First-principles data

RPBE//rev-vdW-DF2 gives an adlayer of AlCl on Al/Ru-terminated RuAl(110) (1.01 nm² cell) (remark: not checked against measurements) an E_ads per adsorbate at 1.0 nm⁻² (average, negative = bound) of -2.63 eV, an E_ads per adsorbate at 7.9 nm⁻² (average, negative = bound) of -2.86 eV, an E_ads per adsorbate at 8.9 nm⁻² (average, negative = bound) of -2.70 eV, an E_ads per adsorbate at 9.9 nm⁻² (average, negative = bound) of -2.54 eV, an E_ads per adsorbate at 10.9 nm⁻² (average, negative = bound) of -2.25 eV and an E_ads per adsorbate at 11.8 nm⁻² (average, negative = bound) of -2.00 eV. RPBE//rev-vdW-DF2 gives an adlayer of CO on Si/Ti-terminated Ti5Si3(0001) (1.44 nm² cell) (remark: not checked against measurements; the program warned about an electronic state) an E_ads per adsorbate at 0.7 nm⁻² (average, negative = bound) of -1.80 eV.